Simulation summary

r²SCAN predicts that the (11-20) surface of Cd2HgS2Te [P3m1] (6.4 Å film) has a γ_surf of 0.29 J/m².
PBEsol predicts that the (100) surface of cubic GeTe [Fm-3m] (12.0 Å film) has a γ_surf of 0.22 J/m².
PBEsol predicts that the (11-20) surface of LiGaGe [P63mc] (6.3 Å film) has a γ_surf of 0.78 J/m².
MACE-MPA-0 (machine-learned potential) gives the ZrO2(010) surface [No. 62] (film 6.0 angstroms in thickness) a γ_surf of 0.52 J/m². Measurements on ZrO2 (amorphous) find a mean surface energy of 0.7 J/m² (surface enthalpy, derived from experimental data).
PBEsol gives the (010) surface of YSc2InAlN5 [Imm2] (6.9 Å film) a γ_surf of 1.03 J/m².
Vashishta (force field) predicts that the (11-20) surface of wurtzite InP [P63mc] (10.4 Å film) has a γ_surf of 0.52 J/m². Measurements on InP (F-43m) find a surface energy of 0.86 J/m² (single crystal, (110) face, indentation bend fracture).
PBE predicts that the Ge3STe2(010) surface [No. 8] (film 8.1 angstroms in thickness) (remark: doubtful: it includes the strain energy of another functional's geometry) has a γ_surf of 0.17 J/m².
PBE gives the (010) surface of Ge3Si2C [Cm] (3.6 Å film) (remark: doubtful: it includes the strain energy of another functional's geometry) a γ_surf of 0.74 J/m².
PBE gives the pyrite-type PtSb2(001) surface (film 13.1 angstroms in thickness) a γ_surf of 0.70 J/m².
PET-OMat-S (machine-learned potential) gives the delafossite PdCoO2(11-20) surface (film 4.3 angstroms in thickness) a γ_surf of 1.26 J/m².
LDA predicts that the Zr2O2STe(100) surface [No. 4] (film 5.8 angstroms in thickness) has a γ_surf of 1.00 J/m².
PBEsol predicts that the Ru2CoSn(110) surface [No. 225] (film 6.5 angstroms in thickness) has a γ_surf of 1.91 J/m².
PBE predicts that a (100)-oriented surface of VO2(R) (film 6.9 angstroms in thickness) has a γ_surf of 0.55 J/m².
PBE gives the Si2CGe(11-20) surface [No. 160] (film 5.2 angstroms in thickness) a γ_surf of 0.63 J/m².
PBEsol gives the TiNiSi2(100) surface [No. 31] (film 7.6 angstroms in thickness) a γ_surf of 1.61 J/m².
PBEsol predicts that the NiCu5(010) surface [No. 12] (film 7.2 angstroms in thickness) (remark: doubtful: it includes the strain energy of another functional's geometry) has a γ_surf of 1.94 J/m².
TPSS predicts that the δ-ZnCl2(100) surface (film 12.8 angstroms in thickness) (remark: doubtful: it includes the strain energy of another functional's geometry) has a γ_surf of 0.22 J/m².
EAM (force field) gives the bcc Ta(110) surface (film 16.4 angstroms in thickness) a γ_surf of 1.97 J/m². In experiments on Ta (bcc, Im-3m), the mean surface energy is 2.8 J/m².
PET-MAD-S 1.6 (machine-learned potential) gives the PtTe2(10-10) surface [No. 164] (film 10.5 angstroms in thickness) a γ_surf of 0.57 J/m².
PBE gives the hexagonal GeO2(0001) surface (film 9.6 angstroms in thickness) a γ_surf of 0.48 J/m².
r²SCAN gives the SiGeO4(110) surface [No. 109] (film 6.5 angstroms in thickness) a γ_surf of 1.22 J/m².
LDA predicts that the alpha-quartz SiO2(0001) surface (film 9.2 angstroms in thickness) (remark: doubtful: it includes the strain energy of another functional's geometry) has a γ_surf of 2.60 J/m². When SiO2 (quartz, P3121) is measured, the mean surface energy is 0.78 J/m² (powder).
PBEsol gives the (100) surface of rutile SnO2 [P42/mnm] (12.1 Å film) (remark: doubtful: it includes the strain energy of another functional's geometry) a γ_surf of 1.31 J/m².
PBE+rVV10L predicts that the LaB12(001) surface [No. 225] (film 3.8 angstroms in thickness) (remark: doubtful: it includes the strain energy of another functional's geometry) has a γ_surf of 3.41 J/m².
r²SCAN gives the Cr(111) surface [No. 229] (film 6.5 angstroms in thickness) a γ_surf of 3.84 J/m². When Cr (bcc, Im-3m) is measured, the mean surface energy is 2.2 J/m².
optB88-vdW gives the rhombohedral LiNbO3(11-20) surface [No. 161] (film 10.3 angstroms in thickness) (remark: doubtful: it includes the strain energy of another functional's geometry) a γ_surf of 1.28 J/m².
LDA gives the layered LiCoO2(11-20) surface (film 8.5 angstroms in thickness) (remark: doubtful: it includes the strain energy of another functional's geometry) a γ_surf of 2.48 J/m².
EAM (force field) gives the TaW3Ag(010) surface [No. 8] (film 9.1 angstroms in thickness) a γ_surf of 1.88 J/m².
PET-OMat-S (machine-learned potential) gives the (11-20) surface of Ge2STe [R3m] (6.0 Å film) a γ_surf of 0.30 J/m².
PBE predicts that the InI(001) surface [No. 63] (film 11.7 angstroms in thickness) (remark: doubtful: it includes the strain energy of another functional's geometry) has a γ_surf of 0.11 J/m².
LDA gives the MgCuSe2(100) surface [No. 31] (film 8.0 angstroms in thickness) (remark: doubtful: it includes the strain energy of another functional's geometry) a γ_surf of 0.47 J/m².
PBEsol predicts that the AlB2-type YSi2(11-20) surface (film 10.2 angstroms in thickness) has a γ_surf of 0.75 J/m².